Computed values

## single Cu adatom on the Mo(110) surface whose outermost layer is one-quarter Mg
r²SCAN+rVV10 results
remark: the added element's arrangement is assumed
nearest-neighbor Mo distance at the saddle point of the minimum-barrier hop: 2.34 Å
perpendicular height at the transition state for the most favourable hop, referenced to the clean surface's highest atom: 1.57 Å
Bader charge at the transition state of the lowest-barrier hop: -0.41 e
magnitude of the Hirshfeld atomic spin population N↑ − N↓ of the adatom at the easiest hop's saddle point: 0.00 μB